Compound & Space group & Case & measured & Functional & Remark & Result \\
\hline
Sn$_{3}$S$_{2}$Se & P2/m & - & - & GGA-PBEsol & - & volume 24.5 A^3/atom \\
ZrSiC$_{2}$ & P3m1 & ε$_{biax}$ = -1% in the (0001) plane & - & GGA-PBEsol & without LO-TO splitting & highest phonon wavenumber at q = 0 (without LO–TO splitting) 852 cm⁻¹ \\
B20 CoSi & P213 & - & a = 4.447 Å (FeSi type (B20), X-ray diffraction), density 6.5 g/cm³ (B20) & GGA-PBE & - & lattice parameter a 4.441 Å; density 6.599 g/cm^3; average nearest-neighbor distance ⟨d$_{NN}$⟩ 2.323 Å \\
D022 NbPd3 & I4/mmm & +1.6% biaxial strain in the (100) plane & - & r²SCAN & - & electronic DOS in a window of about ±0.2 eV centered on the Fermi energy 0.456 states/eV per atom; average band velocity magnitude at E$_{F}$ 4.745 10⁵ m/s; energy relative to the unstrained structure 5.303 meV atom⁻¹; average in-plane stress (σ$_{xx}$ + σ$_{yy}$)/2 (tensile > 0) 3.409 GPa \\
TlLi$_{3}$Se$_{2}$ & Cmme & - & - & GGA-PBE & doubtful: it includes the strain energy of another functional's geometry & formation enthalpy -0.73 eV atom⁻¹ \\
CaF2-type PtGa$_{2}$ & - & +1.6% biaxial strain in (001), no Poisson relaxation & - & r²SCAN & - & electronic DOS in a window of about ±0.2 eV centered on the Fermi energy 0.371 states/eV per atom; average band velocity magnitude at E$_{F}$ 10.94 10⁵ m/s; energy relative to the unstrained structure 7.231 meV atom⁻¹; average in-plane stress (σ$_{xx}$ + σ$_{yy}$)/2 (tensile > 0) 4.083 GPa \\
ordered PbZr$_{0.5}$Ti$_{0.5}$O$_{3}$ & I4mm & ε$_{biax}$ = -2% in the (100) plane & - & rev-vdW-DF2 & - & calculated minimum direct energy gap 2.263 eV \\
ordered In$_{0.4}$Ga$_{0.2}$Al$_{0.4}$Sb & Imm2 & - & - & PET-MAD-S 1.6+D3(BJ) (machine-learned potential) & - & volume 30.9 A^3/atom \\